Computed values

Compound & Space group & System & Functional & Result \\
\hline
Ba2MnRuO6 & R-3m & - & DFT (r2SCAN) & computed E$_{gap}$ 0.6 eV \\
Li$_{4}$SCl$_{2}$ & I$\bar{4}$2m, No. 121 & - & r2SCANh & total magnetic moment per atom 0.0 μ_B/atom \\
LiGdSn & F$\bar{4}$3m, No. 216 & - & DFT-PBE & computed E$_{gap}$ 0.0 eV \\
Cs$_{2}$MnO$_{3}$ & Cmcm, No. 63 & element: Mn & PBEsol+U+V & mean Hubbard parameter U from linear-response calculations 6.99 eV; average metal–ligand intersite Hubbard V from linear response 1.41 eV; d character of the VBM (PBEsol+U+V) 13 % \\
Rh$_{2}$Pt$_{4}$GeSi & Cm, No. 8 & spin polarisation off & DFT (r2SCAN) & ρ$_{calc}$ 15.50 g/cm³; crystal binding energy relative to isolated atoms 5.72 eV atom⁻¹; DOS(E$_{F}$) 0.79 per eV per atom \\
Ba4Sb2IBr & R-3m & - & DD-r2SCANH with spin-orbit coupling & energy by which the lowest direct gap exceeds the band gap with the DD-r2SCANH functional 0.17 eV \\
Rb$_{4}$N$_{5}$(N$_{3}$)I$_{2}$ & Amm2, No. 38 & - & r2SCAN+rVV10 & total magnetic moment per atom 0.0 μ_B/atom \\
RbBa$_{2}$Br$_{5}$ & I4/mcm, No. 140 & - & DFT-PBE & total magnetic moment per atom 0.0 μ_B/atom \\
Ba$_{3}$Fe$_{2}$O$_{7}$ & Pm, No. 6 & - & r2SCAN+U & computed E$_{gap}$ 0.6 eV \\
SrNi$_{5}$Ge$_{2}$Si & Cmcm, No. 63 & - & DFT (r2SCAN) & volume 15 Å^3/atom \\
InTaS$_{2}$ & P3m1, No. 156 & - & r2SCAN+rVV10 & ρ$_{calc}$ 6.01 g/cm³; energy relative to competing phases 117 meV atom⁻¹; crystal binding energy relative to isolated atoms 5.19 eV atom⁻¹; DOS(E$_{F}$) 0.35 per eV per atom \\
RbH3S2 & Cmc21 & - & r2SCAN+D3 & volume 20 Å^3/atom \\